DFT results

Within r2SCAN, K<sub>9</sub>Y<sub>3</sub>Si<sub>12</sub>O<sub>32</sub>F<sub>2</sub> [P-1, #2] is found to have a density-of-states mass of conduction electrons of 0.53 m_0, an effective conduction band density of states (300 K) of 9.6e+18 per cm³, a ΔE to next CB of 1.14 eV, a hole mass of 14 m_0, a m<sub>dh</sub>* of 13 m_0 and a VB effective density of states at 300 K of 1.1e+21 per cm³.
Gd<sub>2</sub>Cu<sub>2</sub>In [P4/mbm, #127] was studied in r2SCAN, where its gadolinium 5d density of states at the Fermi energy per eV per gadolinium atom equals 0.68, its gadolinium 4f density of states at the Fermi energy per eV per gadolinium atom equals 0.036, its copper 3d density of states at the Fermi energy per eV per copper atom equals 0.072, its indium 5s density of states at the Fermi energy per eV per indium atom equals 0.021 and its indium 5p density of states at the Fermi energy per eV per indium atom equals 0.39.
Within r2SCAN+rVV10, Rb<sub>2</sub>CeP<sub>2</sub>S<sub>7</sub> [C2, #5] is found to have an electron effective mass along b of 8.1 m_0.
Within r2SCAN+rVV10, Sr2CuAu3Sb4 [P-4m2] is found to have a real part ε<sub>1</sub> of the complex permittivity for 633 nm light of 10 and an absorptive part ε<sub>2</sub> of the complex permittivity for 633 nm light of 17.
CuSnBr<sub>3</sub> [C2/m, #12] was studied in r2SCAN+rVV10 shifted to the HSE06 gap, where its computed optical absorption onset relative to E<sub>g</sub> equals 0.51 eV, its energy at which direct absorption first reaches 10 per micrometre equals 3.63 eV, its direct absorption coefficient at 589 nm equals 0.00 per μm and its ideal solar cell efficiency η (thickness L = 0.5 μm, direct absorption) equals 4.9 %.
La<sub>4</sub>Ni<sub>2</sub>Au<sub>5</sub> [P2/m, #10] was studied in r2SCAN, where its E<sub>form</sub> equals -0.70 eV atom⁻¹.
Ca<sub>2</sub>MgPd<sub>3</sub>Ga<sub>4</sub> [P-4m2, #115] was studied in r2SCAN, where its ε<sub>2</sub> at 3 eV excluding the intraband (Drude) term equals 3.8 and its ε<sub>2</sub> at 5 eV excluding the intraband (Drude) term equals 4.9.
Within r2SCAN, Sc2Rh3Si5 [C2/c] is found to have a bare conduction-electron plasma energy E<sub>p</sub> of 2.20 eV, a smallest principal Drude plasma energy ħω_p of 2.06 eV, a ħω of the lowest plasmon of 19.24 eV, a total solar absorptance of an opaque surface of 49 %, a visible light transmittance of a 10 nm film of 27 % and a width of the hyperbolic region of 0.00 eV.
Y<sub>6</sub>SnS<sub>5</sub> [C2/m, #12] was studied in r2SCAN, where its bulk resistivity times mean free path along the axis where the product is largest equals 22.6 ×10⁻¹⁶ Ω m².
Within r2SCAN+rVV10, Cs<sub>2</sub>PdSe<sub>2</sub> [Immm, #71] is found to have an elastic stiffness constant C<sub>11</sub> of 84.4 GPa, an elastic stiffness constant C<sub>12</sub> of 20.4 GPa, an elastic stiffness constant C<sub>13</sub> of 14.9 GPa, an elastic stiffness constant C<sub>22</sub> of 40.7 GPa, an elastic stiffness constant C<sub>23</sub> of 21.1 GPa and an elastic stiffness constant C<sub>33</sub> of 52.6 GPa.
NdVGe<sub>3</sub> [P6<sub>3</sub>/mmc, #194] was studied in r2SCAN, where its bulk resistivity times mean free path along the axis where the product is largest equals 184 ×10⁻¹⁶ Ω m².
CaLa<sub>3</sub>Ag<sub>4</sub> [P4/mmm, #123] was studied in r2SCAN, where its average volume of calcium atoms by Bader partitioning equals 15.4 Å3, its average volume of lanthanum atoms by Bader partitioning equals 24.9 Å3 and its average volume of silver atoms by Bader partitioning equals 31.6 Å3.